Computed values

Re<sub>2</sub>Zn<sub>5</sub>N<sub>8</sub> (space group I-4m2, No. 119) by r²SCAN => formation energy -0.12 eV/atom
ZrHf<sub>2</sub>BaN<sub>4</sub> (space group R-3m, No. 166) by r²SCAN => formation energy -1.70 eV/atom
Nb<sub>5</sub>Ga<sub>23</sub>BePO<sub>48</sub> (space group P1, No. 1) by r²SCAN => formation energy -2.22 eV/atom
GaPt<sub>3</sub>Si<sub>4</sub> (space group P6<sub>3</sub>/mmc, No. 194) by r²SCAN => formation energy -0.57 eV/atom
Sc7In2N7 (space group I4/mmm) by PBEsol => formation energy -1.74 eV/atom
Ca<sub>8</sub>Mo<sub>7</sub>O<sub>32</sub>As (space group P-4, No. 81) by r²SCAN+U => formation energy -2.58 eV/atom
SnZrSr<sub>2</sub>O<sub>6</sub> (space group P2<sub>1</sub>/c, No. 14) by r²SCAN => formation energy -3.05 eV/atom
Pa<sub>3</sub>LiO<sub>8</sub> (space group P-62c, No. 190) by r²SCAN => formation energy -3.65 eV/atom